{"compound": "RbSb(001)", "space_group": "P2₁2₁2₁", "system": "12.7 Å film", "method": "PBEsol", "electron affinity [eV]": 1.47}